Simulation summary

r2SCAN run on Ti₅VZn₂ (I4/mmm) finished: intraband plasma frequency = 3.73 eV, rms Fermi velocity ⟨v_F²⟩^(1/2) = 3.39 ×10⁵ m/s, ρ0 × λ = 12.9 ×10⁻¹⁶ Ω m², minimum plasma frequency = 2.64 eV, ħω_p (max) = 4.17 eV, product of resistivity and electron mean free path along the most favourable axis = 10.5 ×10⁻¹⁶ Ω m²
r2SCAN run on La₈RuGe₂ (C2/m) finished: La 5d PDOS at EF (states/eV/La atom) = 0.90, La 4f PDOS at EF (states/eV/La atom) = 0.091, Ru 4d PDOS at EF (states/eV/Ru atom) = 0.35, Ge 4s PDOS at EF (states/eV/Ge atom) = 0.021, Ge 4p PDOS at EF (states/eV/Ge atom) = 0.24
r2SCAN+rVV10 run on Tl₃Ce₂ScS₆ (C2/m) finished: net magnetization = 0.074 T
r2SCAN run on Ti₆N₅ (C2/m) finished: stiffness coefficient c44 = 162 GPa, stiffness coefficient c55 = 177 GPa, stiffness coefficient c66 = 156 GPa, stiffness coefficient c15 = -13.4 GPa, stiffness coefficient c25 = 12.7 GPa, stiffness coefficient c35 = 1.9 GPa
r2SCAN+rVV10 run on CuAuF5 (C2/c) (remark: elastically unstable) finished: stiffness coefficient c46 = 2.6 GPa
r2SCAN+rVV10 run on CsHgSbCl₆ (P312) finished: average volume of cesium atoms by Bader partitioning = 39.6 Å3, average volume of mercury atoms by Bader partitioning = 19.8 Å3, average volume of antimony atoms by Bader partitioning = 18.8 Å3, average volume of chlorine atoms by Bader partitioning = 33.7 Å3
r2SCAN run on YNi3Ga2 (P6/mmm) finished: stiffness coefficient c11 = 214 GPa, stiffness coefficient c12 = 87.7 GPa, stiffness coefficient c13 = 99.5 GPa, stiffness coefficient c33 = 259 GPa, stiffness coefficient c44 = 64.2 GPa
r2SCAN run on BaH₂ (barium dihydride) (P6₃/mmc) finished: average volume of barium atoms by Bader partitioning = 26.4 Å3, average volume of hydrogen atoms by Bader partitioning = 12.4 Å3
r2SCAN run on Mg₁₄GaSb (P6̄m2) finished: lightness in the CIE L*a*b* color space = 94, CIELAB a* = 0.00, CIELAB b* = 0.00, metric chroma C*ab = 0.00
r2SCAN shifted to the HSE06 gap run on ordered FeAs₀.₅P₁.₅ (Pm) finished: n∞ = 3.90, high-frequency dielectric constant = 15.2, refractive index at 589 nm = 4.58, birefringence Δn at long wavelengths = 0.227, birefringence at 589 nm = 0.558, direct optical absorption onset E_onset at 1 μm⁻¹ = 1.86 eV
r2SCAN run on Pt3Al (I4/mcm) finished: incompressibility = 240 GPa
r2SCAN+rVV10 run on In₂Se₅ (I4/m) finished: E_form = -0.44 eV/atom